Calculations on NH3-promoted hydrolytic cleavage of the Si–N bond of Si(OSiH3)(NH2)2-NHSiH3 (a cluster representing silicon oxynitride) in water (extra explicit waters: 3, etchant: 1 M, mechanism: associative) with LC-ωPBE-D3(BJ)/SMD//B3LYP-D4 (remark: this method missed its lab check) yield a ΔG for forming the fourth intermediate, an adduct, from the isolated reactants at 25 °C of 36.8 kJ mol⁻¹, a free-energy difference at 25 °C (fifth intermediate, an adduct, minus separated reactants) of 13.6 kJ mol⁻¹, a G_rel of the 6th TS (Si–N bond scission, T = 25 °C, zero at separated reactants) of 23.8 kJ mol⁻¹ and a ΔG of the product complex vs. separated reactants (25 °C) of -35.1 kJ mol⁻¹.